Tl4VF7 [C2/m] was studied in HSE06, where its calculated smallest direct band-gap energy E$_g$,dir equals 3.55 eV and its calculated band gap including spin-orbit coupling equals 3.50 eV.
Within HSE06, SnCeLiCl$_6$ [P-31c, #163] is found to have a calculated smallest direct band-gap energy E$_g$,dir of 4.38 eV.
Rb3NaIrO4 [C2/c] was studied in HSE06, where its calculated smallest direct band-gap energy E$_g$,dir equals 2.54 eV.
Within HSE06, AlCr$_5$ [Cmmm, #65] is found to have a calculated smallest direct band-gap energy E$_g$,dir of 0.29 eV.
C14H14IMnO6 [P21] was studied in r2SCAN+rVV10, where its calculated smallest direct band-gap energy E$_g$,dir equals 3.75 eV and its calculated band gap including spin-orbit coupling equals 3.71 eV.
Within HSE06, CuMnO3F [Imma] is found to have a calculated smallest direct band-gap energy E$_g$,dir of 1.19 eV.
Within HSE06, SnAuPSe$_3$ [P-1, #2] is found to have a calculated smallest direct band-gap energy E$_g$,dir of 1.48 eV, a calculated band gap including spin-orbit coupling of 1.07 eV and a calculated E$_g$^dir (with SOC) of 1.43 eV.
BiPbBS$_4$ [P2$_1$, #4] was studied in r2SCAN+rVV10, where its calculated smallest direct band-gap energy E$_g$,dir equals 2.39 eV and its calculated band gap including spin-orbit coupling equals 1.75 eV.
Within HSE06, CaSrBaSeO$_6$ [F-43m, #216] is found to have a calculated smallest direct band-gap energy E$_g$,dir of 4.47 eV and a calculated band gap including spin-orbit coupling of 4.46 eV.
Within GW (G0W0 from r2SCAN), CdBe4Te5 [I-4m2] is found to have a calculated smallest direct band-gap energy E$_g$,dir of 2.92 eV, a VBM quasiparticle weight Z of 0.80, a quasi-particle pole strength at the conduction band bottom of 0.81, a calculated band gap including spin-orbit coupling of 2.67 eV and a calculated E$_g$^dir (with SOC) of 2.67 eV.
AlNa$_3$F$_7$ [P-1, #2] was studied in HSE06, where its calculated smallest direct band-gap energy E$_g$,dir equals 3.46 eV.
C$_8$H$_7$N$_3$O$_3$S [P-1, #2] was studied in r2SCAN+rVV10, where its calculated smallest direct band-gap energy E$_g$,dir equals 2.96 eV.